Task: estimate the r2SCAN with semicore states result for an O atom (bonded to 3 Ga at 1.88 to 1.89 Å) in Ga2O3 in the amorphous state (defect-free, melt-quenched sample 8) (remark: such values missed their lab check; a learned potential made the glass).
Answer: ¹⁷O C_Q 6.41 MHz

Q: What does HSE06 on r2SCAN geometries give for an O atom (bonded to 3 In; to 3 In and 1 Zn without the defect; 3.47 Å from the defect) at an O vacancy holding two H (charge +2; as one H on metal and a hydroxyl; the missing O was bonded to 2 Ga and 1 Zn; nearest metals Ga at 1.7 Å, Zn at 2.1 Å, Ga at 2.9 Å, Ga at 3.1 Å and Zn at 3.3 Å) in non-crystalline In–Ga–Zn oxide with [In]:[Ga]:[Zn] = 1:2:1 (remark: such values missed their lab check; a learned potential made the glass; includes a lasting rearrangement of the glass)?
A: The ¹⁷O C_Q is 4.09 MHz.

Task: estimate the LAK on r2SCAN geometries result for an O atom (bonded to 2 In and 2 Zn; 3.08 Å from the defect) at two interstitial H from a split H2 (charge 0; as one H on metal and a hydroxyl; the metals nearest to either H are Zn at 1.7 Å, Zn at 1.8 Å, In at 2.7 Å, Zn at 2.7 Å and Zn at 2.7 Å) in non-crystalline In–Ga–Zn oxide with [In]:[Ga]:[Zn] = 5:1:6 (remark: such values missed their lab check; a learned potential made the glass).
Answer: ¹⁷O C_Q 3.75 MHz

Q: What does r2SCAN meta-GGA give for an O atom (bonded to 2 In and 1 Ga; 2.75 Å from the defect) at interstitial H (charge +1; as a hydroxyl; nearest metals Zn at 2.5 Å, In at 2.7 Å, In at 2.8 Å, In at 2.8 Å and In at 3.4 Å) in non-crystalline In–Ga–Zn oxide with [In]:[Ga]:[Zn] = 10:1:1 (remark: such values missed their lab check; a learned potential made the glass)?
A: The ¹⁷O C_Q is 4.84 MHz and the asymmetry ηQ of the quadrupole coupling tensor is 0.47.